Calculated properties

Compound; Symmetry; System; Method; Remark; Relative core energy ΔE_core (vs the r2SCAN ground-state core) [eV/Å]
InP; F-43m; perfect screw dislocation, Burgers vector 1/2⟨110⟩, line along ⟨110⟩, core structure: shuffle set, in the middle of a six-membered ring, dipole array with cores 20 Å apart; HSE06 on r2SCAN geometries; "the same calculation in r2SCAN missed its lab check; the lowest core is split in two, so its energy depends on the cell"; 0.038